Simulation summary

Compound  Symmetry  Case  Method  Result
La₂RhIrIn₄  Amm2  -  r2SCAN meta-GGA  modulus of rigidity (G) 28.0 GPa; E 75.8 GPa; Poisson's ratio σ 0.35; calculated density 9.20 g/cm³; B 85.4 GPa; universal anisotropy factor A_U 2.8
KRhPu₂S₄  Cmcm  -  r2SCAN meta-GGA  absolute value of the spin moment μ_S at the Rh site (SOC included) 0.44 μB; absolute value of the spin moment μ_S at the Pu site (SOC included) 4.36 μB
HfTa₅Mn₄  P4/mmm  -  r2SCAN meta-GGA  Hf 5d partial density of states at the Fermi level per eV per Hf atom 0.69; Ta 5d partial density of states at the Fermi level per eV per Ta atom 0.44; Mn 3d partial density of states at the Fermi level per eV per Mn atom 0.28
Ca₃Fe₂W₂O₁₂  R3m  -  r2SCAN+U  average Bader charge of Ca 1.65 e; average Bader charge of Fe 1.99 e; average Bader charge of W 3.22 e; average Bader charge of O -1.28 e
La6Sb2PTe3  C2/m  121Sb Mössbauer spectrum  r2SCAN+rVV10  isomer shift at Sb nuclei (InSb standard) 1.18 mm/s; quadrupole coupling eQV_zz at the Sb site -0.75 mm/s; electric field gradient V_zz at Sb 1.71 ×10²¹ V/m²; quadrupole asymmetry parameter for antimony 0.27
HfFeSb  P6̄2m  -  r2SCAN meta-GGA  mean Bader atomic volume of hafnium 15.1 Å^3; mean Bader atomic volume of iron 14.8 Å^3; mean Bader atomic volume of antimony 24.6 Å^3
Cs3Ru2OCl10  I4/mmm  -  r2SCAN+rVV10  E_form -1.5 eV/atom
Ag₃In₃Ga₈  Immm  -  r2SCAN meta-GGA  Ga 4s electron count per atom (filled states) 1.2; occupied Ga 4s band center relative to the Fermi level -6.12 eV; Ga 4p electron count per atom (filled states) 2.1; occupied Ga 4p band center relative to the Fermi level -3.75 eV
RbZn₂AsH₂  Cmcm  -  r2SCAN shifted to the HSE06 gap  refractive index in the long-wavelength limit 2.24; high-frequency dielectric constant 5.04; n at 589 nm 2.39; zero-frequency electronic birefringence Δn(0) 0.155; refractive-index anisotropy at 589 nm 0.198; Abbe number 11
CuAu₃Al  C2/m  -  r2SCAN meta-GGA  Fermi-level density of states g(E_F) in the presence of SOC 0.29 per eV per atom
Ba₂Ir₃PdSn₄  P4̄m2  -  r2SCAN meta-GGA  volume per atom 24 Å³ per atom
Cs2SrCd2S4  C2/m  -  r2SCAN+rVV10  E_above_hull 5 meV/atom; cohesive energy per atom 3.47 eV/atom; calculated density 4.37 g/cm³
Cs₃OCl  Pnma  -  r2SCAN+rVV10  electron effective mass along b 0.37 m_0; electron m* (∥ c) 0.40 m_0; conduction-band effective mass along a 0.40 m_0
Zr₂MnGa  P4/mmm  -  r2SCAN meta-GGA  largest spin magnetic moment in an atom-centered sphere 3.73 μB
Cs₃LaAc₂O₆  C2/m  -  r2SCAN meta-GGA  volume per atom 22 Å³ per atom
La₅YTe₆  C2/m  -  r2SCAN+rVV10  La 5d partial density of states at the Fermi level per eV per La atom 0.97; La 4f partial density of states at the Fermi level per eV per La atom 0.24; Y 4d partial density of states at the Fermi level per eV per Y atom 0.88; Te 5s partial density of states at the Fermi level per eV per Te atom 0.005; Te 5p partial density of states at the Fermi level per eV per Te atom 0.074